In₂NiO₆Sn (space group #146), at 600 K; r2SCAN+U; frequency ω at which the normalized cumulative κ_L reaches 50% 61 cm-1; frequency ω at which the normalized cumulative κ_L reaches 90% 172 cm-1